Computed values

* monoclinic-phase HfO2(-111) without adsorbates, one impact of a neutral 25 eV Ne atom, incident along the normal, aimed at a point 0.1 Å from the highest Hf atom, on a line that passes 1.69 Å from O at the top and 0.10 Å from Hf 0.9 Å below the top, slab at 0 K, at the moment of the greatest force on the projectile: DFT-r2SCAN (remark: not checked against measurements; one trajectory, not a mean) potential energy (relative to the slab at rest and the projectile far away) 22.28 eV
* Si, B–Te complex (B_Si–Te_Si), charge state +1: DFT-r2SCAN (remark: such values missed their lab check; one k-point can split like atoms by about 0.3 eV; the frozen core may make Si's shifts 10 to 20% too large) initial-state Si 2p binding-energy shift from the perfect crystal (mean over 2 atoms 2.6 Å from the defect's centre) 0.25 eV, initial-state Si 2p binding-energy shift from the perfect crystal (one atom 2.7 Å from the defect's centre) 0.25 eV, initial-state Si 2p binding-energy shift from the perfect crystal (mean over 3 atoms 3.3 Å from the defect's centre) 1.03 eV, initial-state Si 2p binding-energy shift from the perfect crystal (mean over 5 atoms 3.9 Å from the defect's centre) 0.23 eV, initial-state Si 2p binding-energy shift from the perfect crystal (mean over 2 atoms 4.1 Å from the defect's centre) 0.35 eV, initial-state Si 2p binding-energy shift from the perfect crystal (mean over 3 atoms 4.6 Å from the defect's centre) 0.13 eV
* [TeOF4(OH)]- in aqueous media, geometry: octahedral, multiplicity: 1: ωB97M-V/SMD//B3LYP-D4 with no outer waters HOMO energy -11.160 eV, LUMO energy (may be a diffuse state) -0.857 eV, continuum solvation energy -236.6 kJ/mol, dipole moment (about the center of mass) 3.28 D
* SiO2 in non-crystalline form, reaction Si-O + H2S → Si-SH + H-O of one molecule with one Si-O bond, at one 1.64 Å bond picked for a low product, with the attacked Si bonded to 4 O, and the leaving O to 2 Si at an angle of 128° to the bond, at the transition state: r2SCAN+rVV10 (remark: a learned potential made the glass) imaginary wavenumber with the rest of the glass held still 880 cm-1, distance from the attacked Si to the leaving O 1.91 Å, distance from the attacked Si to the molecule's S 2.36 Å, distance from the molecule's S to the transferred H 1.53 Å, distance from the leaving O to the transferred H 1.33 Å
* a single Cu adatom on one layer of pseudomorphic Re on Ru(0001): r2SCAN+rVV10 (remark: not checked against measurements; the added element's arrangement is assumed) hopping diffusion barrier in the easiest direction 0.138 eV
* Ag in Fm-3m, Ni on Ag's site next to a vacancy of Ag, in the lowest form on its migration path: RPBE (remark: a rival form or path lies close; the same calculation in PBEsol missed its lab check) relaxation volume -12.6 Å³
* polar orthorhombic HfO2 (space group 29) with cation-site Al at 6.25% and compensating O vacancies on 1.56% of the O sublattice, in-plane cell vectors of the polar phase's (001) plane scaled by +3% biaxial strain, own orientation of lowest energy, one special quasi-random Hf30Al2O63 cell: r2SCAN+rVV10 mean Bader charge of Al 2.59 e, mean Bader charge of Hf 2.73 e, mean Bader charge of O -1.38 e
* amorphous InGaZnO4 (cooled at 270 K/ps), O atom (bonded to 1 In, 1 Ga and 1 Zn; to 2 In, 1 Ga and 1 Zn without the defect; 3.21 Å from the defect) at interstitial H (charge +1; as a hydroxyl; nearest metals Zn at 2.6 Å, Zn at 2.6 Å, Zn at 2.7 Å, In at 2.9 Å and Ga at 3.1 Å): LAK on r2SCAN geometries (remark: such values missed their lab check; a learned potential made the glass) quadrupole coupling C_Q of ¹⁷O 2.75 MHz
* magnesium oxide MgO, substitutional C impurity at the O site (C_O), global-minimum configuration found for each charge state: DFT-HSE06 (remark: the supercell may bias an open shell's anisotropy; not checked against measurements) slope of the formation energy with tensile biaxial strain in the (001) plane (charge 0) -97 meV/%, slope of the formation energy with tensile strain under uniaxial stress along [110] (charge 0, minimum over orientations) -71 meV/%, slope of the formation energy with tensile strain under uniaxial stress along [110] (charge 0, maximum over orientations) -21 meV/%
* slab model of the orthorhombic Pca21 ZrO2 (001) surface (free-standing, 6 cation layers), polar axis c, in-plane lattice relaxed, with areas as cut, with 1 × (OH⁻ added on the positive face and H⁺ added on the negative face) per 27 Å² cell: PBEsol on r2SCAN+rVV10 geometries (remark: not checked against measurements; sensitive to the arrangement of H) vacuum level at the polarization's positive face minus that at its negative face 0.03 eV
* gas-phase dissociative ionization e⁻ + MoO(acac) → Mo(acac)⁺ + O + 2 e⁻, acac: acetylacetonato: r2SCAN-D4//ωB97X-D3(BJ) (remark: not checked against measurements; a ground state's spin is unsure) thermochemical threshold energy at 0 K 12.66 eV
* gas-phase dissociative ionization e⁻ + NEt3 → CH3CH2N(CH2CH2)CH2CH3 + H⁺ + 2 e⁻, parent molecule: triethylamine: CCSD(T)//ωB97X-D3(BJ) thermochemical threshold energy at 0 K 17.88 eV
* theta-Al2O3 in #12, substitutional F impurity at the O site (F_O), charge 0, spin 1/2, on the O site with 3 Al at a mean 1.79 Å, about Cs symmetry, nucleus: Al with 3 O at 1.75 to 1.81 Å and 1 F at 1.97 Å, with the most spin, mean of 2 alike: DD-PBE0 on HSE06 geometries (remark: this charge is never the stable one; the isotropic part lacks core polarization) isotropic ²⁷Al hyperfine coupling a 525 MHz, axial ²⁷Al hyperfine coupling b (A∥ = a + 2b) 27.8 MHz
* Rh_4 cluster on β-Si3N4(10-10) with 4.5 NH2 and 4.5 NH groups per nm², most stable structure located, not reacted with the substrate: HSE06+D3(BJ)//r2SCAN+rVV10 (remark: the same calculation in r2SCAN+rVV10 missed its lab check; may include a change of the surface itself; an atom lies within the surface) binding energy per atom against free atoms (positive if bound) 2.81 eV, energy to split into adsorbed clusters of 2 and 2 atoms 2.74 eV
* In-Zn-O in the amorphous phase (In:Zn at. ratio 1:1), O atom (neighbours Zn at 1.96 Å (which has 4 O), In at 2.12 Å (5 O), In at 2.13 Å (5 O), In at 2.23 Å (5 O); 3.53 Å from the defect) at an O vacancy (charge +2; the missing O was bonded to 4 In; nearest metals In at 1.8 Å, In at 2.3 Å, In at 2.7 Å, In at 2.7 Å and In at 3.4 Å): HSE06 ΔSCF on r2SCAN geometries (remark: not checked against measurements; a learned potential made the glass; the structure isn't a minimum in HSE06; includes a lasting rearrangement of the glass; without the cell's charged background, about 0.2 eV higher per unit of positive charge) core-level O 1s binding-energy shift (relative to its element's mean in the defect-free film) 0.43 eV
* Al(NMe2)3 adsorbed on bare Cu(111), coverage 0.67 per nm², intact: r2SCAN+rVV10 deformation energy of the surface 0.23 eV, deformation energy of the adsorbate 1.52 eV, interaction energy of the deformed adsorbate and surface -3.84 eV, nonlocal dispersion term of the adsorption energy -0.91 eV
* the gas-phase reaction Al(vinyl)3 → AlH(vinyl)2 + C2H2: ωB97M-V//PBE0-D3(BJ) (remark: not checked against measurements) activation enthalpy at 298 K (one step) 197.9 kJ/mol, Gibbs energy of activation at 298 K and 1 bar (one step) 196 kJ/mol, Gibbs energy of activation at 500 K and 1 bar (one step) 193 kJ/mol, Gibbs energy of activation at 700 K and 1 bar (one step) 190 kJ/mol
* t-phase Hf0.75Zr0.25O2 (P42/nmc) with 6.25% Ga (cation-site basis) and 1.56% compensating O vacancies (O-site basis), unstressed, disorder represented by a single Hf23Zr7Ga2O63 quasirandom cell: DFT-PBEsol (remark: the same calculation in r2SCAN+rVV10 missed its lab check; the tetragonal cell is distorted, and is tetragonal only on average; the cell is held, and may deform if free; functionals disagree widely; the atoms moved further after the cell was relaxed, which leaves some stress) mean static permittivity (at fixed strain) 31.2, lowest principal static permittivity (at fixed strain) 20.5, middle principal static permittivity (at fixed strain) 31.4, highest principal static permittivity (at fixed strain) 41.6
* C vacancy near the interface of SiO2 on 4H-SiC(11-20), 4H-SiC region, 5.3 Å from interface no. 2, 4 Si in the site's first coordination shell: DFT-r2SCAN (remark: one site in one model; the same calculation in HSE06 missed its lab check) effective correlation energy U (charge +1) 0.19 eV, effective correlation energy U (charge 0) 1.03 eV, effective correlation energy U (charge -1) 0.03 eV
* aqueous conversion of [Co(C3H4N2)2(H2O)4]²⁺ (octahedral, quartet, ligand bound by 2 ring N, protonated at ring N ×2) to [Co(C3H4N2)2(H2O)2]²⁺ (tetrahedral, quartet, ligand bound by 2 ring N, protonated at ring N ×2), balanced by liquid water; ligand, in any protonation state: imidazole: r2SCAN-D4/SMD//B3LYP-D4 with no outer waters (remark: not checked against measurements) standard Gibbs energy change at 25 °C 23.8 kJ/mol
* Bi adatom on free-standing monolayer h-BN: DFT-HSE06 (remark: the conduction band edge is a weakly bound state; such values missed their lab check) transition level below conduction band (+1/0) 5.13 eV, transition level below conduction band (0/-1) 0.60 eV
* gaseous NiF3, name: nickel trifluoride: binary-encounter-Bethe (BEB) theory on Hartree-Fock orbitals with an ωB97M-V threshold (remark: not checked against measurements; its ionization threshold is unsure; Hartree-Fock's electronic state may differ from DFT's) total electron-impact ionization cross section at 15 eV 0.0225 Å², total electron-impact ionization cross section at 20 eV 0.414 Å², total electron-impact ionization cross section at 30 eV 1.96 Å², total electron-impact ionization cross section at 50 eV 3.84 Å², total electron-impact ionization cross section at 70 eV 4.74 Å², total electron-impact ionization cross section at 100 eV 5.26 Å²
* clean Ge(001) 2×1, reaction Si2H6(g) → SiH3* + SiH3* (dissociative adsorption; the two halves go to the two atoms of one dimer) at whichever two nearby dimer atoms give the lowest path (bare Ge and bare Ge), 2.56 nm² surface cell: RPBE//r2SCAN+rVV10 (remark: not checked against measurements) adsorption energy before reaction (negative if bound) 0.38 eV, reaction energy (from the separated reactants to the product) -1.04 eV
* magnesium-doped wurtzite ZnO (16.7% of cation sites), (0001) thin film under +2% biaxial strain, one quasirandom Zn40Mg8O48 supercell: DFT (LDA) (remark: the same calculation in HSE06 missed its lab check) computed band gap (counting any defect levels) 1.22 eV